formula; system; functional; remark; thermodynamic threshold energy at 0 K [eV]
gas-phase dissociative electron attachment e⁻ + Li(dmae) → Li⁻ + dmae; dmae: 2-dimethylaminoethoxo; B2GP-PLYP-D3(BJ)//ωB97X-D3(BJ); not checked against measurements; 3.89
the gas-phase dissociative ionization e⁻ + PbS → Pb⁺ + S + 2 e⁻; -; B2GP-PLYP-D3(BJ)//ωB97X-D3(BJ); not checked against measurements; 10.82
gas-phase dissociative ionization e⁻ + SnMe(NH2) → Sn(NH2) + CH3⁺ + 2 e⁻; -; r2SCAN-D4//ωB97X-D3(BJ); not checked against measurements; 12.41
gas-phase negative ion formation via e⁻ + CHF2CN → CF2CN + H⁻; parent molecule: difluoroacetonitrile; r2SCAN-D4//ωB97X-D3(BJ); not checked against measurements; 3.07
the gas-phase ion-pair formation e⁻ + CH2SiMe3 → CH3Si(CH2)CH3⁺ + CH3⁻ + e⁻; parent molecule: trimethylsilylmethyl radical; ωB97M-V//ωB97X-D3(BJ); not checked against measurements; 9.89
gas-phase dissociative ionization e⁻ + IrCp(CO)(N2) → IrCp(CO) + N2⁺ + 2 e⁻; -; B2GP-PLYP-D3(BJ)//ωB97X-D3(BJ); "not checked against measurements; a ground state's spin is unsure"; 17.21
gas-phase negative ion formation via e⁻ + CH2FBr → CHFBr + H⁻; -; r2SCAN-D4//ωB97X-D3(BJ); not checked against measurements; 3.30
gas-phase dissociative ionization e⁻ + Mo(iPrCp)H2 → MoH2 + iPrCp⁺ (rearranged) + 2 e⁻; -; ωB97M-V//ωB97X-D3(BJ); not checked against measurements; 10.56
gas-phase dissociative ionization e⁻ + SiH2(NMe3) → SiH(NMe3) + H⁺ + 2 e⁻; -; PBE0-D3(BJ)//ωB97X-D3(BJ); not checked against measurements; 16.79
the gas-phase dissociative electron attachment e⁻ + Cu(N2) → Cu⁻ + N2; -; PBE0-D3(BJ)//ωB97X-D3(BJ); not checked against measurements; -1.07
the gas-phase dissociative electron attachment e⁻ + Cu(OH)(Me-amd) → Cu(OH) + Me-amd⁻; Me-amd: N,N'-dimethylacetamidinato; r2SCAN-D4//ωB97X-D3(BJ); not checked against measurements; 1.39
electron-impact ion-pair formation from gas-phase SnCl(NH2) yielding SnCl⁺ and NH2⁻; -; B2GP-PLYP-D3(BJ)//ωB97X-D3(BJ); not checked against measurements; 9.74
gas-phase dissociative electron attachment e⁻ + SnMe(OMe)2 → Sn(OMe)2⁻ + CH3; -; r2SCAN-D4//ωB97X-D3(BJ); not checked against measurements; -0.02
gas-phase dissociative electron attachment e⁻ + tBuNH2 → tBu⁻ + NH2; parent molecule: tert-butylamine; CCSD(T)//ωB97X-D3(BJ); not checked against measurements; 3.64
gas-phase negative ion formation via e⁻ + SiH3Cl → SiH3 + Cl⁻; -; ωB97M-V//ωB97X-D3(BJ); not checked against measurements; 1.11
gas-phase electron–AsH3 collision process yielding the AsH2⁺ fragment ion, a neutral H atom and 2 free electrons; -; ωB97M-V//ωB97X-D3(BJ); -; 12.41
the gas-phase dissociative electron attachment e⁻ + GaH2Et → GaH2⁻ + C2H5; -; PBE0-D3(BJ)//ωB97X-D3(BJ); not checked against measurements; 1.77
gas-phase DEA reaction TeI2 + e⁻ → TeI⁻ + I; -; PBE0-D3(BJ)//ωB97X-D3(BJ); not checked against measurements; -0.72
gas-phase ion-pair formation e⁻ + Mg(OMe) → Mg⁺ + OCH3⁻ + e⁻; -; CCSD(T)//ωB97X-D3(BJ); not checked against measurements; 8.64
the gas-phase dissociative electron attachment e⁻ + SiF2ClI → SiF2I⁻ + Cl; -; CCSD(T)//ωB97X-D3(BJ); not checked against measurements; 1.91
gas-phase electron-impact dissociative ionization e + Ta(OH)3 → Ta(OH)2⁺ + OH + 2e; -; r2SCAN-D4//ωB97X-D3(BJ); "not checked against measurements; a ground state's spin is unsure"; 12.02
gas-phase DEA reaction ZnH2 + e⁻ → ZnH⁻ + H; -; r2SCAN-D4//ωB97X-D3(BJ); not checked against measurements; 2.54
gas-phase ion-pair formation e⁻ + dmp → (CH3)2NCH2CHCH2⁺ + H⁻ + e⁻; parent molecule: 3-dimethylaminopropyl radical; PBE0-D3(BJ)//ωB97X-D3(BJ); not checked against measurements; 8.40
gas-phase negative ion formation via e⁻ + GaOCl → GaO + Cl⁻; -; B2GP-PLYP-D3(BJ)//ωB97X-D3(BJ); not checked against measurements; 0.38